First-principles data

| compound | symmetry | case | functional | result |
|---|---|---|---|---|
| CoCuSi2 | Pmn21 | - | PBE | volume per atom 12.6 A^3/atom |
| (110)-oriented Heusler GaLiPd2 surface | Fm-3m | 10.5 Å thick film | PBEsol | work function Φ 4.27 eV |